- Ba2Mg6In (C2/m), (100) surface, film thickness 15.9 Å: HSE06 work function 2.62 eV